First-principles data

formula & functional & remark & result \\
\hline
single Se atom with free-standing divacancy-containing graphene & rev-vdW-DF2 on r2SCAN+rVV10 geometries & r2SCAN+rVV10 missed the one such barrier measured; bonds of the sheet break open; only between two bound sites, not for getting free; partly strain, at r2SCAN+rVV10's lattice constant & E$_a$ for sheet penetration from the landing site 0.20 eV \\
single Zn atom on freestanding monolayer 1H-MoTe$_2$ with a V_Mo defect & RPBE on r2SCAN+rVV10 geometries & not checked against measurements; a trap on the path costs more to leave & barrier to cross the sheet from its landing position 0.05 eV \\
one carbon atom on suspended monolayer 1H-WSe$_2$ with a single top-side selenium vacancy & RPBE-D3(0) on r2SCAN+rVV10 geometries & r2SCAN+rVV10 missed the one such barrier measured; bonds of the sheet break open; only between two bound sites, not for getting free; partly strain, at r2SCAN+rVV10's lattice constant & barrier to pass through the sheet from where it lands, from above 4.84 eV; activation energy for crossing the sheet upward from its landing site 0.82 eV \\
one Sr atom on free-standing monolayer 1T-TiS2 with two S vacancies, one in each face and as close as they can be & HSE06+rVV10 on r2SCAN+rVV10 geometries & not checked against measurements; the empty opening is metastable & barrier to cross the sheet from its landing position 1.78 eV \\
1H-WSe$_2$ monolayer (free-standing) with two nearest-possible Se vacancies on opposite faces, plus one H atom & r2SCAN+rVV10 & r2SCAN+rVV10 missed the one such barrier measured; only between two bound sites, not for getting free & E$_a$ for sheet penetration from the landing site 0.50 eV \\
one S atom on free-standing graphene with a four-atom hole (one C and its three neighbours) & r2SCAN+rVV10 & r2SCAN+rVV10 missed the one such barrier measured; bonds of the sheet break open; only between two bound sites, not for getting free; leaving the opening costs more & E$_a$ for sheet penetration from the landing site 0.06 eV \\
one Sr atom on free-standing single-layer 1H-MoS$_2$ with a lone substitutional Re on one Mo position & rev-vdW-DF2 on r2SCAN+rVV10 geometries & not checked against measurements & barrier to cross the sheet from its landing position 7.44 eV \\
one V atom on a substrate-free GaSe single layer with an isolated Se vacancy in the uppermost Se plane & HSE06+rVV10 on r2SCAN+rVV10 geometries & not checked against measurements; a trap on the path costs more to leave; from below, a trap on the path costs more to leave; assumes that the spin changes freely; leaving the opening costs more & penetration barrier from above, relative to the landing site 1.96 eV; through-layer migration barrier for an atom landing on the lower face, relative to its landing site 1.08 eV \\